Computed values

According to r2SCAN+rVV10, ZnYAsTe (P3m1, No. 156) has a net magnetization of 0.00 μB per atom.